First-principles data

compound, symmetry, case, method, remark, result
Si3H8(a) + F(a) → SiH3SiH2SiH2(a) + HF(a) on CsCl-type RuSi(110) (Ru/Si-terminated), -, -, optB88-vdW//rev-vdW-DF2, not checked against measurements; an adsorbate has partly split, reaction energy with each species adsorbed separately 1.15 eV
monoclinic HfO2, P2_1/c, "Mg-for-Hf substitution, 1 × 10²⁰ defects per cm³ in the -2 charge state, phonon-carrier scattering not included, axes chosen so that a < b < c", r2SCAN + T-matrix and Boltzmann transport, this method missed its lab check on dopants that give free carriers; the defect's scattering is probably a little low; the host's anharmonic force constants fit less well than usual, "κ_ph (∥ a, 300 K) 11.0 W/mK; lattice thermal conductivity along the b axis at 300 K 12.2 W/mK; κ_ph (⊥ ab, T = 300 K) 9.51 W/mK"
Ge(110):Cl, -, "reaction SiCl2(g) + Cl* → SiCl3* (insertion in a surface bond) at a surface Ge atom, A = 1.36 nm² per surface cell", r2SCAN+rVV10, not checked against measurements; includes the strain of a crowded layer, "barrier height referenced to the adsorbed state 0.47 eV; relative energy of the transition state (zero = separated reactants) 0.07 eV; energy barrier of the reverse step 1.86 eV; overall barrier height, largest energy difference between any state and a later, higher one 0.47 eV"
"a-InGaZnO4 (low density, 5.53 g/cc)", -, "O atom (neighbours Ga at 1.83 Å (which has 4 O), Ga at 1.92 Å (4 O), In at 2.06 Å (5 O); 1.38 Å from the defect) at an O vacancy (charge +2; the missing O was bonded to 1 In, 2 Ga and 1 Zn; nearest metals Ga at 2.1 Å, Ga at 2.2 Å, In at 2.5 Å, Zn at 2.8 Å and Ga at 3.7 Å)", LAK on r2SCAN geometries, such values missed their lab check; a learned potential made the glass, NQCC C_Q for ¹⁷O 4.22 MHz; quadrupole asymmetry parameter η 0.21
Cu, Fm-3m, "N-O interstitial pair, 108-site cell, pair separation 4.34 Å, no common host neighbours, N with 6 and O with 6 Cu neighbours", r2SCAN, -, V_rel(pair) − ΣV_rel(isolated defects) -0.3 Å³; largest shift in position of any host atom 0.20 Å; net Bader charge of nitrogen -1.20 e; shortest N-Cu interatomic distance 1.91 Å; net Bader charge of oxygen -1.14 e; shortest O-Cu interatomic distance 1.95 Å
alpha-quartz SiO2, P3221, "Cr migration by the interstitial mechanism, path: the lowest for long-range travel along one line, charge +2", r2SCAN, not checked against measurements, "migration barrier 0.41 eV; pressure derivative of the migration barrier, dE_m/dP 4.0 Å³"
M-phase (P21/c) ZrO2 (-101) film with 8 layers of metal ions and vacuum on both sides, -, "ε_∥ = +3% (biaxial), no surface passivation", HSE06 on r2SCAN+rVV10 geometries, not checked against measurements, "E_surf (mean of both faces, relative to the equally strained crystal) 1.2 J/m2; relative energy (unstrained monoclinic P21/c bulk taken as zero) 437.1 meV per cation; energy of the equally strained parent crystal relative to the unstrained bulk monoclinic (P21/c) phase 85.8 meV per cation; absolute value of the vacuum-level discontinuity across the film 0.00 eV"
bare TiN(100), -, "reaction Si(nPr)Cl3 → Si(nPr)Cl2* + Cl* (Si(nPr)Cl3 = trichloro(propyl)silane), 1.16 nm² cell, gas at 10 Pa", transition-state theory on rev-vdW-DF2//r2SCAN+rVV10, "this method missed its lab check on sticking probabilities; the product can fall back, so it assumes a further step that takes 1 s", "log10 of the net turnover frequency in s⁻¹ at 150 °C, neglecting competing reactions 2.2; log10 of the net turnover frequency in s⁻¹ at 250 °C, neglecting competing reactions 1.7; log10 of the net turnover frequency in s⁻¹ at 350 °C, neglecting competing reactions -0.5; log10 of the net turnover frequency in s⁻¹ at 450 °C, neglecting competing reactions -2.4"
diamond cubic Si, Fd-3m, "Pt on Si's site next to interstitial C, charge -1, spin 1/2, about Cs symmetry, nucleus: Si with 1 C at 1.81 Å and 3 Si at 2.34 to 2.42 Å, 1.81 Å from the atom with the most spin", r2SCAN on HSE06 geometries, -, spin density integrated over the atom's Voronoi cell 0.004 electrons
single Rh adatom at an A-type step on Rh(111) with Al in every other edge site, -, -, transition-state theory on PBEsol, the same calculation in r2SCAN+rVV10 missed its lab check on barriers; the added element's arrangement is assumed, Γ_hop per path for step descent at 25 °C 0.00044 s⁻¹; Γ_hop per path for step descent at 100 °C 0.62 s⁻¹; Γ_hop per path for step descent at 250 °C 2400 s⁻¹; Γ_hop per path for step descent at 400 °C 230000 s⁻¹
one In atom on suspended single-layer 1H-TaS2 with one O substituting for S on the upper side, -, "as-landed position, atom supplied from below", rev-vdW-DF2, -, Q_B(In) 0.69 e; local magnetic moment on the In atom from Hirshfeld partitioning 0.00 μB; M_tot 0 μB; nearest-neighbor In–S distance 2.90 Å
the gas-phase dissociation Co(CO)2(NO)(N2) → Co(CO)(NO)(N2) + CO, -, -, r2SCAN-D4//ωB97X-D3(BJ), not checked against measurements, BDE(0 K) 1.75 eV
the gas-phase dissociative ionization e⁻ + Mo(OMe)4 → Mo(OMe)3 + OCH3⁺ (rearranged) + 2 e⁻, -, -, PBE0-D3(BJ)//ωB97X-D3(BJ), not checked against measurements; a ground state's spin is unsure, thermochemical threshold at 0 K 10.29 eV
amorphous Al2O3 with 7.2×10¹⁴ OH/cm², -, "reaction O-[C4H12NSi]* + Mo(NtBu)2(NMe2)2 → O-Mo(NtBu)2(NMe2)* + [C4H12NSi]NMe2 (Mo(NtBu)2(NMe2)2 = bis(tert-butylimido)bis(dimethylamido)molybdenum) at a full inhibitor layer of bis(dimethylamino)dimethylsilane (bound by SiMe2(NMe2)2 + H* → SiC4H12N* + C2H7N; 1.8 per nm²), less one molecule per cell,, A = 1.11 nm² per cell", HSE06-D3(BJ)//r2SCAN+rVV10, not checked against measurements; an unconfirmed saddle; one patch of a glass that a learned potential made; other bonds change too; the slab has a lower form, ΔE_TS (vs. separated reactants) 0.45 eV
the reaction Zn(acac)* → Zn* + acac* on Ru(0001), -, acac: acetylacetonate, harmonic transition-state theory on r2SCAN+rVV10//rev-vdW-DF2, the same calculation in rev-vdW-DF2 missed its lab check on barriers; the saddle has no imaginary mode on a rigid slab, "log10 k_f(200 °C) in s⁻¹ 8.1; log10 k_f(300 °C) in s⁻¹ 8.9; log10 k_f(400 °C) in s⁻¹ 9.5; log10 of the reverse rate coefficient in s⁻¹ per surface site at 300 °C, for unit coverages of the reacting species 9.1"
the gas-phase dissociative ionization e⁻ + TaHF3 → TaHF2 + F⁺ + 2 e⁻, -, -, PBE0-D3(BJ)//ωB97X-D3(BJ), not checked against measurements; a ground state's spin is unsure, thermochemical threshold at 0 K 23.31 eV
OH adsorbed on Pt(111), -, in-plane cell area 1.29 nm², rev-vdW-DF2, -, surface work function at 0.8 adsorbates/nm² 5.81 eV; average net Bader charge on each adsorbate at 0.8 nm^-2 -0.34 e; surface work function at 2.3 adsorbates/nm² 5.98 eV; average net Bader charge on each adsorbate at 2.3 nm^-2 -0.35 e; surface work function at 9.3 adsorbates/nm² 6.00 eV; average net Bader charge on each adsorbate at 9.3 nm^-2 -0.34 e
"Si0.5Ge0.5(100)-(2×1) surface, each dimer atom capped by one H", -, "etch step (*Ge)(*GeH)(*Si)SiH + HF(g) → (*Ge)(*Si)SiHF + *GeH2 (HF breaking the Si-Ge dimer bond), initial Si site coordination: 1 H at 1.49 Å + 1 Si at 2.36 Å + 2 Ge at 2.40/2.45 Å, A_cell = 1.22 nm²", RPBE//r2SCAN+rVV10, r2SCAN+rVV10 missed its lab check on barriers; one random arrangement of the alloy, "E(TS) − E(adsorbed state) 1.39 eV; apparent activation barrier relative to the separated reactants 1.43 eV; E_b,rev 2.14 eV; maximum energy climb along the reaction path, from any state to a later one 1.43 eV"
Mo, Im-3m, "Cl interstitial at the 1/2⟨111⟩ 71° mixed dislocation, 1/2⟨111⟩(110) slip system, dislocation line along ⟨111⟩, one defect every 8.1 Å along the dislocation", PBEsol, -, shortest interatomic distance to Cl at the core 2.27 Å; Löwdin charge on Cl at the dislocation core 0.30 e; distance of the lowest-energy site from the dislocation core centre 1.6 Å; percentage excess in Voronoi volume at its preferred site in the pristine core 6.3 %
otherwise adsorbate-free AlAs(110) surface, -, "reaction PH3(g) + CH3* → PH2* + CH4(g) (exchange with a surface group; the molecule's H atom bonds to the surface group's C atom, and the rest of the molecule stays on the surface) at a surface Al atom, co-adsorbed H on an adjacent As, slab supercell with 1.36 nm² surface area per side", transition-state theory on rev-vdW-DF2//r2SCAN+rVV10, not checked against measurements, "common logarithm of the barrier-crossing frequency per free site, in s⁻¹, from the gas at 1 Torr and 400 °C 0.7; common logarithm of the barrier-crossing frequency per free site, in s⁻¹, from the gas at 1 Torr and 550 °C 0.9; common logarithm of the barrier-crossing frequency per free site, in s⁻¹, from the gas at 1 Torr and 700 °C 1.1; base-10 logarithm of the rate constant (s⁻¹) at 400 °C, with the adsorbed state as the initial state 4.4; base-10 logarithm of the rate constant (s⁻¹) at 550 °C, with the adsorbed state as the initial state 5.8; base-10 logarithm of the rate constant (s⁻¹) at 700 °C, with the adsorbed state as the initial state 6.7"
β-Si3N4 (10-10) with surface densities of 4.5 nm⁻² for NH2 and 4.5 nm⁻² for NH, -, "Hf atom (in Cl3Hf; bonded to 3 Cl, and to 2 N of the surface) of the adsorbed product of the step N-H* + HfCl4 → N-HfCl3* + HCl, adsorption density 0.76 nm⁻²", r2SCAN ΔSCF on r2SCAN+rVV10 geometries, "not checked against measurements; the product may have lower forms; less sure, as electrons probably drifted into a level that the hole pulls down; less sure for a transition metal in a compound", Hf 4f7/2 chemical shift referenced to the hafnium atom bonded to 4 Cl in the free HfCl4 molecule -3.11 eV; final-state contribution to the Hf 4f7/2 core-level shift relative to Hf bonded to 4 Cl in gas-phase HfCl4 -1.19 eV
"polar orthorhombic (Pca21) ZrO2 with Y on 6.25% of the cation sites and compensating vacancies on 1.56% of the O sites, with the dopants filling adjacent cation planes in turn, normal to the polar phase's b axis", -, "stress-free, Zr30Y2O63 cell, uniform polarization reversal through the tetragonal structure", r2SCAN+rVV10, -, "spontaneous polarisation along c, taken as half the switched charge 47.9 μC cm⁻²; mean anion travel with respect to the cation sublattice 0.527 Å; path-averaged dynamical charge of the anion -1.98 e"
H-covered 4H-SiC(11-20), -, "reaction SiH2(g) + H* → SiH3* (insertion in a surface bond) at a surface Si atom, 1.07 nm² cell", transition-state theory on ωB97M-V//r2SCAN+rVV10, not checked against measurements, "base-10 logarithm of the rate constant (s⁻¹) at 1100 °C, with the adsorbed state as the initial state 12.1; base-10 logarithm of the rate constant (s⁻¹) at 1350 °C, with the adsorbed state as the initial state 12.2; base-10 logarithm of the rate constant (s⁻¹) at 1600 °C, with the adsorbed state as the initial state 12.3"
aqueous cleavage of the Si-O bond of Si(OH)3-OAs(OH)2 (a cluster model of arsenic-doped oxide) by water, -, "3 additional explicit water molecules, pure water, associative mechanism", ωB97M-V/C-PCM//B3LYP-D4, this method missed its lab check, largest free energy barrier at 25 °C measured from the reactants or any preceding minimum 85.9 kJ/mol; per-bond log10 TST rate (rate in s⁻¹) in water alone at T = 25 °C -2.3
"free-standing Hf0.5Zr0.5O2 slab (parent phase: tetragonal P42/nmc, orientation: (100), cation layers: 8)", -, "uncapped, 1×2 surface supercell, Hf and Zr each occupying every other cation plane, face indexed on a 3.6 × 3.6 × 5.2 Å lattice", r2SCAN+rVV10, "not checked against measurements; the film left that phase as it relaxed, and what it became depends on the search", slab energy in excess of the bulk crystal divided by the total area of both surfaces 1.605 J/m2; E − E(bulk monoclinic P21/c) 559.2 meV per cation; absolute value of the vacuum-level discontinuity across the film 0.00 eV
elementary step cyclo[CH2CH2CH2CH2CHCH]_ads → cyclo[CH2CH2CH2CHCHCH]_ads + H_ads at the Al-terminated Al3Ti(110) surface, -, -, harmonic transition-state theory on r2SCAN+rVV10//rev-vdW-DF2, the same calculation in rev-vdW-DF2 missed its lab check on barriers, log10 k_f(200 °C) in s⁻¹ 1.6; log10 k_f(300 °C) in s⁻¹ 3.5; log10 k_f(400 °C) in s⁻¹ 4.8; log10 of the fraction of gas-phase collisions with the surface that lead to reaction at 300 °C -7.8
trigonal NbLiO3, -, Ru-for-Nb substitution, HSE06, -, emission FWHM at 300 K for hole capture in charge state -1 0.68 eV
amorphous MoO3 with 4.1 × 10¹⁴ OH/cm² (model of Mo native oxide), -, "(ethylcyclopentadienyl)(pyrrolyl)ruthenium adsorbed, A = 1.46 nm² per cell", optB88-vdW//r2SCAN+rVV10, not checked against measurements; one patch of a glass that a learned potential made, molecular adsorption energy (negative if bound) -1.54 eV
vitreous Zr2Al2O7, -, "reaction Al-O + NH3 → Al-NH2 + H-O of one molecule with one Al-O bond, minimum from a search over such bonds", r2SCAN on r2SCAN+rVV10 geometries, the same calculation in r2SCAN+rVV10 missed its lab check on reaction energies; a learned potential made the glass; the search is unsure in glasses with a metal; the attacked bond doesn't fully break, "net reaction energy E_rxn (reference: molecule in vacuum and empty glass matrix, negative values favorable) 0.44 eV"
clean Ge(001)-(2×1) surface, -, "reaction Sn (adatom) + Ge (top layer) → Sn (top layer) + Ge (adatom) (an adatom's exchange into the top layer), A = 2.56 nm² per surface cell", HSE06-D3(BJ)//r2SCAN+rVV10, not checked against measurements; its electronic state is in doubt, ΔE‡ 0.64 eV; energy barrier of the reverse step 0.42 eV
gas-phase dissociative ionization e⁻ + OsMe → Os⁺ + CH3 + 2 e⁻, -, -, B2GP-PLYP-D3(BJ)//ωB97X-D3(BJ), not checked against measurements, thermochemical threshold at 0 K 10.88 eV
cubic In2O3, -, "C–H defect pair (C_O–H_i), lowest formation energy configuration for each q", HSE06, not checked against measurements, "lowest principal value of the defect elastic dipole, q = +1, Fermi energy at the valence-band maximum (expansion positive) 3.0 eV; middle eigenvalue of the elastic dipole tensor, charge state +1, E_F at the valence band maximum (positive for lattice expansion) 6.0 eV; maximum eigenvalue of the elastic dipole tensor P_ij for q = +1 and E_F = E_VBM (positive = expansive) 20.3 eV"